Simulation summary

Crystal  Symmetry  System  Functional  Remark  Result
PtAl2  Fm-3m  (100) surface, fluorite-type structure, 17.7 Å slab, relaxed in the 1×1 cell, cut between atomic planes 1.47 Å apart, with Pt outermost on one side and Al on the other, on the side cut with Pt outermost, for the Al atom 1.31 Å below the outermost atom  r²SCAN  -  outward displacement from the ideal bulk position -0.01 Å; displacement parallel to the surface from the ideal bulk site 0.00 Å; Bader charge 1.98 e; minimum Al-Pt distance 2.462 Å
iodine adatom on the TiSi (210) facet terminated by Si (axis convention b < c < a)  -  -  detailed balance with unit sticking on RPBE//rev-vdW-DF2  the same calculation in rev-vdW-DF2 missed its lab check on binding energies  log₁₀ of the desorption rate coefficient in s⁻¹ at 200 °C -8.0; log₁₀ of the desorption rate coefficient in s⁻¹ at 300 °C -4.2; log₁₀ of the desorption rate coefficient in s⁻¹ at 400 °C -1.5
gas-phase electron-impact dissociative ionization e + GeOBr → GeBr⁺ + O + 2e  -  -  B2GP-PLYP-D3(BJ)//ωB97X-D3(BJ)  not checked against measurements  0 K thermochemical limit for the reaction 11.19 eV
a-InGaZnO$_{4}$ (cooling rate 270 K/ps)  -  H atom (neighbours Zn at 1.62 Å (which has 3 O), Zn at 1.72 Å (4 O); nearest O at 2.89 and 3.06 Å) at an O vacancy holding two H (charge +2; as one H on metal and a hydroxyl; the missing O was bonded to 3 Zn; nearest metals Zn at 1.8 Å, Zn at 2.2 Å, Zn at 2.5 Å, Zn at 3.2 Å and In at 3.7 Å)  LAK on r2SCAN geometries  such values missed their lab check, which had only other elements; a learned potential made the glass  NQCC C_Q for ²H 0.065 MHz; η (EFG) 0.46